Mg2BiN (space group R-3m) by HSE06 hybrid DFT (remark: doubtful: it includes the strain energy of another functional's geometry) => ΔHf -0.57 eV per atom
Fe2AgAl3 (space group P4/mmm), (110)-oriented surface, thickness t = 8.1 Å by HSE06 hybrid DFT (remark: doubtful) => E_vac − EF 4.52 eV
SnSi2Ge3 (space group Pm) by PET-OMat-S (machine-learned potential) => ΔHf 0.06 eV per atom
Ag4CdHgBr8 (space group Amm2) by r2SCAN meta-GGA => me* 0.34 mₑ